formula & functional & remark & activation barrier from the adsorbed reactant [eV] \\
\hline
COOH* → CO* + OH* on Ru(10-11) & rev-vdW-DF2 & this method missed its lab check & 0.55 \\
the reaction CFO* → CO* + F* on Ir(111) & RPBE//rev-vdW-DF2 & - & 0.18 \\